Simulation summary

monoclinic ordered GeTe0.75Se0.25 (P2/c), (010) face by RPBE (remark: relaxed again to a b axis 7% longer than its try's) => H adsorption energy (RPBE) 0.90 eV
hexagonal Sc10In3Te3 (P-62m), (0001) face by RPBE => H adsorption energy (RPBE) -1.11 eV, ΔE_ads(OH) at the RPBE level -2.22 eV, E_ads(H) − E_ads(OH) (RPBE) 1.12 eV
hexagonal MnPd3Ge2 (P-62m), (10-10) face by RPBE => H adsorption energy (RPBE) -0.34 eV
cubic ZrZn (Pm-3m) by RPBE => H adsorption energy (RPBE) -0.93 eV